[DFT (r2SCAN)] Fe3In3Sn4 (#229), (100) surface: work function φ = 4.23 eV
[DFT (r2SCAN)] Y2Ir2Ge (#15), (010) surface: work function φ = 3.55 eV
[DFT (r2SCAN)] NiGaSn (#216), (100) surface, nonmagnetic calculation: work function φ = 4.34 eV
[DFT (r2SCAN)] Hf4TiC5 (I4/m), (310) surface: work function φ = 4.21 eV
[DFT (r2SCAN)] Y2Hf2N3 (#166), (01-15) surface: work function φ = 2.71 eV
[DFT (r2SCAN)] awaruite (FeNi3), (221) surface: work function φ = 4.55 eV
[DFT (r2SCAN)] half-Heusler NbRuSb (#216), (110) surface: work function φ = 4.17 eV
[DFT (r2SCAN)] Au2RhIn (P4/mmm), (110) surface: work function φ = 4.85 eV
[DFT (r2SCAN)] Sc4NiAu3 (#123), (214) surface, nonmagnetic calculation: work function φ = 3.46 eV
[DFT (PBEsol)] Ta6AlSb (#200), (111) surface: work function φ = 3.91 eV
[DFT (r2SCAN)] Mn5ZnGa4 (#123), (105) surface: work function φ = 4.52 eV
[DFT (r2SCAN)] fluorite-type NiSi2, (311) surface, nonmagnetic calculation: work function φ = 4.98 eV [expt.: NiSi2 (Fm-3m): work function = 5.03 eV]
[DFT (r2SCAN)] TiAu4 (#87), (231) surface: work function φ = 4.88 eV
[DFT (r2SCAN)] TiNb2C2 (R-3m), (01-18) surface: work function φ = 3.71 eV
[DFT (r2SCAN)] Ni2B (I4/mcm), (112) surface, no spin: work function φ = 4.88 eV
[r²SCAN+rVV10] InAsTe3 (P21/m), (001) surface: work function φ = 5.27 eV
[r²SCAN+rVV10] AcAgBi2 (#129), (111) surface: work function φ = 3.78 eV
[DFT (r2SCAN)] DyThNi4 (#216), (100) surface, nonmagnetic calculation: work function φ = 3.16 eV
[DFT (r2SCAN)] Zr5ZnSn3 (#193), (10-10) surface: work function φ = 4.36 eV
[DFT (r2SCAN)] CoRuGa (#194), (10-10) surface: work function φ = 4.64 eV
[DFT (r2SCAN)] corundum-type Ti2O3, (11-23) surface: work function φ = 2.94 eV [expt.: Ti2O3 (R-3c): work function = 3.9 eV (single crystal, (10-12) face, UHV cleaved)]
[DFT (r2SCAN)] L12 Fe3Pt (Pm-3m), (111) surface: work function φ = 4.87 eV
[DFT (r2SCAN)] PdCdSb (#216), (110) surface: work function φ = 4.61 eV
[DFT (r2SCAN)] TaGe (#62), (001) surface: work function φ = 4.27 eV